Within PBE0-D3(BJ) on r2SCAN+rVV10 geometries, the reaction Si-O + H2O → Si-OH + H-O of one molecule with one Si-O bond in amorphous Al2SiO5 network (attack at Si with 4 O nearest neighbors, breaking a typical 1.66 Å bond to O, which has 1 Si and 2 Al neighbors and bond angles of 106° and 116° with that bond) (remark: barely checked against measurements; a learned potential made the glass; other bonds change too; probably about 0.2 eV too low, to judge by coupled cluster on molecules; the search is unsure in glasses with a metal; the highest of 2 saddles; includes the molecule's move from another atom, where it may react more easily; the attacked bond doesn't fully break; a higher saddle may lie on the way) is found to have an E_TS − E(lowest state of the molecule beside the bond) of 2.12 eV.

Within scalar-relativistic Hartree-Fock, the isolated neutral K–Re diatomic system (lowest-energy spin-unrestricted solution found) (remark: unlike r2SCAN's) is found to have a net number of unpaired electrons at 0.9 Å of 0.00, a net number of unpaired electrons at 1.5 Å of 2, a net number of unpaired electrons at 1.6 Å of 2, a net number of unpaired electrons at 1.8 Å of 4, a net number of unpaired electrons at 2.4 Å of 6 and a net number of unpaired electrons at 2.6 Å of 6.

Within r2SCAN+rVV10 + spin-orbit coupling, H adsorbed on free-standing single-layer 2H-WSe2 (remark: the same atoms are lower as another defect; such values missed their lab check) is found to have an E(0/+) - E_VBM of 0.47 eV, an E_CBM - E(0/+) of 0.94 eV, a (+1/0) charge transition level relative to the vacuum level of -4.62 eV, an E(-/0) - E_VBM of 1.26 eV, an E_CBM - E(-/0) of 0.15 eV and a (0/-1) charge transition level relative to the vacuum level of -3.83 eV.

near-interface V_N, SiO2 on the polar faces of GaN (5.9 Å deep in GaN from interface 2, the N-polar (000-1) face of GaN in contact with SiO2, 4-fold Ga coordinated) was studied in HSE06 hybrid DFT (remark: one site in one model; a metastable level; this method missed its lab check), where its vertical transition level relative to the valence band maximum of GaN, q = +2 → +1 equals 1.35 eV, its relaxation energy after the vertical transition from charge +2 to +1 equals 0.96 eV, its vertical transition level relative to the valence band maximum of GaN, q = +1 → +2 equals -0.34 eV, its relaxation energy after the vertical transition from charge +1 to +2 equals 0.74 eV and its mass-weighted atomic displacement on charge capture or emission, ΔQ (+2/+1) equals 3.9 amu^½ Å.

the Σ43 (556)[1-10] symmetric tilt grain boundary in bcc Nb was studied in r2SCAN meta-GGA (remark: a lower structure may exist), where its r_void,max (void center to nearest nucleus) equals 2.14 angstrom.

Within r2SCAN meta-GGA, S at the (10-11)[1-210] symmetric tilt grain boundary in hcp Ru (one solute atom per 0.66 nm²) (remark: only its sign was checked against measurements) is found to have a Δ(2γ_int) per solute atom in the Rice-Wang model, solute in the as-cleaved position (negative = embrittling) of -2.72 eV and an areal change in separation energy caused by the solute, with no solute rearrangement to other sites on the fracture surface of -0.66 J m⁻².

Within PBEsol ΔSCF on r2SCAN+rVV10 geometries, a surface Ru atom (bonded to 6 Al and 4 Ru, and to P of the adsorbate; level with the adsorbate-free surface's top heavy atom; one of 2 alike) beside reacted PCl3 (split into P (on Al and Ru) and 3 × Cl (on Al and Ru)) on bare RuAl(110) surface (coverage = 1.00/nm2) (remark: its lab check passed, but had no case like this; other products may be lower) is found to have a XPS chemical shift of Ru 3d5/2 from the substrate component of 0.32 eV.

The etch step (*N)2(*NH)SiF + H2O(g) → (*N)2SiF(OH)···*NH2 (H2O adding across the Si-N back bond (to *NH)) on β-Si3N4(0001) with 6.0 F and 6.0 NH per nm² (1.50 nm² cell) was studied in r2SCAN+rVV10 (remark: one edge is a state of the slab's back), where its highest occupied level of the slab relative to the vacuum level before reaction equals -6.26 eV and its slab conduction band minimum (CBM) including surface states, relative to vacuum, before reaction equals -1.67 eV.

Within LAK on r2SCAN geometries, an O atom (bonded to 4 In; 2.35 Å from the defect) at an O vacancy (charge +2; the missing O was bonded to 3 In; nearest metals In at 2.2 Å, In at 2.6 Å, In at 2.7 Å, In at 3.4 Å and In at 3.7 Å) in amorphous form of In2O3 (remark: such values missed their lab check; a learned potential made the glass; includes a lasting rearrangement of the glass) is found to have a NQCC C_Q for ¹⁷O of 3.77 MHz.

Within scalar-relativistic LDA, the isolated neutral Mn–Nb diatomic system (lowest state found, referenced to the free atoms) (remark: not checked against measurements) is found to have an E_int at R = 0.6 Å of 934.9 eV, an E_int at R = 0.7 Å of 518.7 eV, an E_int at R = 0.8 Å of 283.7 eV, an E_int at R = 0.9 Å of 158.2 eV, an E_int at R = 1 Å of 88.91 eV and an E_int at R = 1.1 Å of 48.91 eV.

The point defect Ti_i in diamond cubic silicon was studied in HSE06 hybrid DFT, where its nearest-neighbour Ti–Si distance, charge state +2 equals 2.47 angstrom, its nearest-neighbour Ti–Si distance, charge state +1 equals 2.46 angstrom and its nearest-neighbour Ti–Si distance, charge state 0 equals 2.43 angstrom.

YWC2 [Pnma] (geometry optimized at the r²SCAN level, axis convention b < a < c) was studied in LAK + Boltzmann transport with a constant mean free path (remark: the same calculation in r2SCAN missed its lab check; the mean Hall coefficient's sign depends on the scattering that is assumed; so anisotropic that a polycrystal's value can lie far from the mean), where its apparent charge-carrier density from the modulus of the mean Hall constant at 295 K equals 2.63 ×10²² cm⁻³ and its Hall mobility per nm of mean free path at 295 K equals 1.08 cm²/Vs.

An O atom (bonded to 1 In and 2 Ga; 3.37 Å from the defect) at an O vacancy (charge 0; the missing O was bonded to 1 In and 2 Ga; nearest metals Ga at 1.6 Å, Ga at 1.6 Å, In at 2.1 Å, Zn at 3.2 Å and In at 3.2 Å) in a-In–Ga–Zn–O with cation ratio In:Ga:Zn = 2:1:1 was studied in r2SCAN meta-GGA (remark: not checked against measurements; a learned potential made the glass; with the core hole its sign may differ), where its initial-state O 1s core-level binding energy shift relative to the O average in the defect-free film equals -0.22 eV and its O 1s BE shift (initial state only, same atom, defective minus pristine) equals -0.11 eV.

a coherently strained Mg film on bare MgO(100) was studied in DFT (PBEsol) (remark: the same calculation in r2SCAN+rVV10 missed its lab check on wetting), where its formation energy per atom of monolayer 1 relative to the unstrained bulk metal (negative = wetting) equals 0.43 eV, its ΔE_f (ML 2) per atom vs. unstrained bulk metal equals 0.11 eV, its ΔE_f (ML 3) per atom vs. unstrained bulk metal equals 0.06 eV, its energy per unit area to cover the bare substrate with one monolayer taken from the bulk metal equals 0.78 J m⁻² and its adsorption energy per atom of the first monolayer, free-atom reference (positive = exothermic) equals 1.28 eV.

The point defect Ta_Ga in wurtzite gallium nitride [P6_3mc] (1×10²⁰ cm⁻³ of defects in the +2 charge state, neglecting phonon-carrier scattering) was studied in PBEsol (partly with r2SCAN force constants) + T-matrix and Boltzmann transport (remark: the same calculation in r2SCAN missed its lab check on dopants that give free carriers; the defect's scattering is probably a little low; from a small supercell, whose images affect the defect strongly), where its mode-averaged phonon-defect scattering rate at ν = 1 THz equals 0.19 ns⁻¹, its mode-averaged phonon-defect scattering rate at ν = 1.5 THz equals 1.1 ns⁻¹, its mode-averaged phonon-defect scattering rate at ν = 2 THz equals 4.5 ns⁻¹, its mode-averaged phonon-defect scattering rate at ν = 3 THz equals 64 ns⁻¹, its mode-averaged phonon-defect scattering rate at ν = 4 THz equals 75 ns⁻¹ and its mode-averaged phonon-defect scattering rate at ν = 6 THz equals 48 ns⁻¹.

the gas-phase reaction IrHF5 → IrF4 + HF was studied in transition-state theory on r2SCAN-D4//PBE0-D3(BJ) (remark: not checked against measurements; a lower saddle may have been missed), where its log10[k∞(200 °C)/s⁻¹] equals 3.7, its log10[k∞(300 °C)/s⁻¹] equals 5.6 and its log10[k∞(400 °C)/s⁻¹] equals 6.8.

The reaction HfCp(NMe2)3 → C11H22HfN3* + H* (by C-H scission; HfCp(NMe2)3 = (cyclopentadienyl)tris(dimethylamido)hafnium) at a full inhibitor layer of butyl(dimethylamino)dimethylsilane (bound by SiMe2(nBu)(NMe2) → SiC8H20N* + ½ H2; 1.3 per nm²) on Cu(111) (clean surface) (slab cell with a surface area of 1.48 nm²) was studied in optB88-vdW//r2SCAN+rVV10 (remark: not checked against measurements; a product has no bond to the surface, and might desorb), where its reaction energy before product desorption, relative to the separated reactants equals 0.18 eV.

HfCl4 adsorbed on a full inhibitor layer of aniline (bound by aniline + OH* → C6H6N* + H2O; 3.9 per nm²), less one molecule per cell, on amorphous Ta2O5 with 4.7 OH per nm² (1.27 nm² cell) was studied in transition-state theory on HSE06-D3(BJ)//r2SCAN+rVV10 (remark: not checked against measurements; one patch of a glass that a learned potential made; the slab has a lower form; with estimated vibrations), where its activation energy of non-dissociative desorption at 250 °C (Arrhenius) equals 1.25 eV, its base-10 logarithm of the rate constant for desorption of the intact molecule in s⁻¹ at 150 °C equals 2.8, its base-10 logarithm of the rate constant for desorption of the intact molecule in s⁻¹ at 250 °C equals 5.7 and its base-10 logarithm of the rate constant for desorption of the intact molecule in s⁻¹ at 350 °C equals 7.6.

An O atom (of a hydroxyl; neighbours In at 2.24 Å (which has 5 O), In at 2.31 Å (5 O), In at 2.52 Å (6 O); H at 0.971 Å; 0.97 Å from the defect) at interstitial H (charge -1; as a hydroxyl; nearest metals In at 2.7 Å, In at 2.7 Å, In at 2.9 Å, In at 3.1 Å and Zn at 3.1 Å) in In-Zn-O in the amorphous phase (In:Zn at. ratio 1:1) was studied in LAK on r2SCAN geometries (remark: such values missed their lab check; a learned potential made the glass; it may ionize in a larger cell; metals trap two of the electrons, and in HSE06 such forms are almost never as stable as charge +1; includes a lasting rearrangement of the glass), where its NQCC C_Q for ¹⁷O equals -6.06 MHz and its EFG tensor asymmetry equals 0.54.

gaseous GaCl(NH2)2⁺ (doublet, cation of: diamidochlorogallium) was studied in ωB97X-D3(BJ), where its ZPE correction equals 1.395 eV, its lowest normal-mode frequency (harmonic) equals 127 cm^-1 and its highest harmonic frequency equals 3706 cm^-1.

Within ωB97X-D3(BJ), the gas-phase protolysis Ru(EtCp)(dmpd) + CH3OH → Ru(CH3O)(dmpd) + EtCpH (EtCpH: 1-ethylcyclopentadiene, dmpd: 2,4-dimethylpentadienyl) is found to have a Ru–O internuclear separation for the new bond in the first-listed product of 1.87 angstrom, a Mayer bond order between the newly bonded Ru and O atoms in the first product of 0.77, a charge on Ru in the first product from Hirshfeld population analysis of 0.42 e, a length of the newly formed H–C bond in the second product of 1.11 angstrom and a BO_Mayer(H–C) of the new bond in product 2 of 0.92.

Within transition-state theory on optB88-vdW//r2SCAN+rVV10, the reaction iPrOH → OiPr* + H* (by O-H scission; iPrOH = isopropanol) on W(110) (clean surface) (1.13 nm² surface unit cell, gas-phase pressure of 10 Pa) (remark: r2SCAN+rVV10 missed its lab check on sticking probabilities) is found to have an Arrhenius activation energy for reaction from the adsorbed state (250 °C) of 0.18 eV, a common logarithm of the forward reaction rate coefficient (per second, from the adsorbed state) at 250 °C of 10.6, a lg(k_rev/s⁻¹), T = 250 °C of -3.8 and a decadic logarithm of the reaction probability per incident molecule at 250 °C of 0.0.

Within r2SCAN meta-GGA, a Ga atom (bonded to 4 O; 2.77 Å from the defect) at interstitial H (charge +1; as a hydroxyl; nearest metals Ga at 2.3 Å, Ga at 2.3 Å, Ga at 2.8 Å, Ga at 2.8 Å and Ga at 3.2 Å) in amorphous form of Ga2O3 (remark: not checked against measurements; a learned potential made the glass; without the cell's charged background, about 0.2 eV higher per unit of positive charge; with the core hole its sign may differ) is found to have an initial-state Ga 1s core-level binding energy shift relative to the Ga average in the defect-free film of -0.06 eV and a Ga 1s BE shift (initial state only, same atom, defective minus pristine) of 0.12 eV.

BH2OC(CH3)(CHC(CH3)(O)) adsorbed on Rh(211) was studied in rev-vdW-DF2 (remark: this method missed its lab check; some starts fell apart, so it may be short-lived), where its ΔE_ads (negative for stable adsorption) equals -2.59 eV and its formation energy relative to BH3(g), H2O(g), CH4(g) and H2(g) equals 0.97 eV.